Computed values

Compound  Space group  Method  Calculated band gap in the presence of spin-orbit coupling [eV]
Ti4C3Bi  R-3m  DFT (r2SCAN)  0.00